1. palladium [Fm-3m, #225], Cᵢ center, CH₄ and H₂ partial pressures of 1 bar each, compound formation neglected: RPBE on rescaled r2SCAN geometries (remark: the same calculation in r2SCAN missed its lab check on heats of solution; run without spin, though r2SCAN would give the crystal moments) log10 of the carbon solubility (atoms per host atom) at 100 °C -14.2, log10 of the carbon solubility (atoms per host atom) at 400 °C -5.5
2. Pt [Fm-3m], C trapped at a vacancy, vacancies in equilibrium, under 1 bar each of CH4 and H2, if no compound forms: r2SCAN (remark: not checked against measurements; run without spin, though r2SCAN would give the crystal moments) log10 of the carbon solubility (atoms per host atom) at 100 °C -34.4, log10 of the carbon solubility (atoms per host atom) at 400 °C -16.4, log10 of the carbon solubility (atoms per host atom) at 800 °C -7.8
3. PtAl2 [Fm-3m], interstitial C, under 1 bar each of CH4 and H2, if no compound forms: PBEsol on rescaled r2SCAN geometries (remark: not checked against measurements; a lower, broken-up form of the interstitial isn't counted) log10 of the carbon solubility (atoms per host atom) at 100 °C -45.6, log10 of the carbon solubility (atoms per host atom) at 400 °C -22.8, log10 of the carbon solubility (atoms per host atom) at 800 °C -12.0
4. W [Im-3m], interstitial C, under 1 bar each of CH4 and H2, if no compound forms: r2SCAN+rVV10 on rescaled r2SCAN geometries (remark: the same calculation in r2SCAN missed its lab check on heats of solution) log10 of the carbon solubility (atoms per host atom) at 100 °C -33.6, log10 of the carbon solubility (atoms per host atom) at 400 °C -16.1, log10 of the carbon solubility (atoms per host atom) at 800 °C -7.8